First-principles data

According to r2SCAN+rVV10, Cs3 Pa1 Se6 U2 (C2/m) has a largest local spin moment inside an integration sphere of 2.66 μ_B.
At the r2SCAN level, Gd3In5 (Cmcm) shows a largest local spin moment inside an integration sphere of 7.28 μ_B and a stabilization energy of the best altermagnetic state over the best competing magnetic state of -13 meV per magnetic atom.
At the r2SCAN level, As2 Gd1 Ni2 (I4/mmm) shows a largest local spin moment inside an integration sphere of 7.07 μ_B.
At the r2SCAN+U level, NiSeO2 (Pm) shows a largest local spin moment inside an integration sphere of 1.65 μ_B.
According to r2SCAN, SrMnAl3 (Pm-3m) has a largest local spin moment inside an integration sphere of 1.85 μ_B.
According to r2SCAN+U+rVV10, Br6 Mn1 Rb2 Sr1 (Fm-3m) has a largest local spin moment inside an integration sphere of 4.54 μ_B.
According to r2SCAN, Ge3 Hf3 V2 (P6₃/mcm) has a largest local spin moment inside an integration sphere of 1.36 μ_B, a mean spin-splitting energy over the uppermost 1 eV of the occupied bands of 0.047 eV, an average spin splitting within 1 eV above the conduction band minimum of 0.035 eV, a max. current spin polarization P_max of 0.0 % and a stabilization energy of the best altermagnetic state over the best competing magnetic state of 41 meV per magnetic atom.
According to r2SCAN+U+rVV10, Co1 O8 S2 (C2/m) has a largest local spin moment inside an integration sphere of 1.20 μ_B.
At the r2SCAN level, Ca1 Se8 Ti4 (R-3m) shows a largest local spin moment inside an integration sphere of 0.57 μ_B.
According to r2SCAN, olivine Mn₂GeS₄ has a largest local spin moment inside an integration sphere of 4.34 μ_B, a mean spin-splitting energy over the uppermost 1 eV of the occupied bands of 0.021 eV, an average spin splitting within 1 eV above the conduction band minimum of 0.020 eV and a stabilization energy of the best altermagnetic state over the best competing magnetic state of 6.5 meV per magnetic atom. In the lab, Mn2GeS4 (Pnma) shows an ordered moment of 4.7 μB (orthorhombic, for Mn, 4.2 K).
According to r2SCAN, B2 Co3 Sc1 (P6/mmm) has a largest local spin moment inside an integration sphere of 0.55 μ_B.
According to r2SCAN, Fe2HfSn (Fm-3m) has a largest local spin moment inside an integration sphere of 2.17 μ_B.